According to DFT-PBEsol, Au8SF6 (#148) has an E_form of -0.37 eV per atom.
According to hybrid DFT (HSE06), CdPtSn2O6 (#65) (remark: doubtful) has a calculated E_g^dir of 1.520 eV.
According to DFT (r2SCAN), V2AuC (#166) has an electron-phonon resistivity at 300 K of 18.8 micro-ohm cm.
According to r2SCAN+D3(BJ), Mo3S4SeTe (#8) (remark: without LO-TO splitting) has a top zone-centre optical mode of 443 cm^-1.
At the DFT-PBEsol level, LiGdPtGe2 (#119) shows a polycrystalline transverse sound velocity of 2.381 km s⁻¹ and an elastic Debye temperature θ_D of 304.1 K.
According to DFT-PBEsol, Zn3SiAl (#186) (using the Zn3GaAl cell parameters) (remark: doubtful: the k-mesh, or the interpolation on it, may be too coarse) has an average DOS within approximately ±0.2 eV of the Fermi level of 0.285 states/eV per atom.
At the SevenNet-l3i5 (machine-learned potential) level, ordered Fe5Si0.5Ge0.5 (#12) shows a Hill-averaged shear modulus G_H of 60.38 GPa, an isotropic Young's modulus in the Voigt–Reuss–Hill (VRH) scheme of 163.1 GPa, a maximum phonon frequency at Γ (simulation cell) of 329.8 cm^-1, an alloy formation enthalpy from the P-3m1 parent compounds Fe5Si and Fe5Ge of 0.736 meV per atom, a Poisson's ratio ν_H in the Hill approximation of 0.351 and an aggregate compressional wave velocity V_P of 5.734 km s⁻¹.
According to DFT (r2SCAN), BaLaSi2Ge2 (#164) has an average DOS within approximately ±0.2 eV of the Fermi level of 0.447 states/eV per atom, a ħω_p (directional average) of 4.538 eV, an intraband plasma energy for polarisation parallel to the basal plane of 5.179 eV, a Drude ħω_p (c-axis component) of 2.854 eV, a mean ρ_0 × λ over crystal directions of 16.50 10⁻¹⁶ Ω m² and a basal-plane ρλ of 13.13 10⁻¹⁶ Ω m².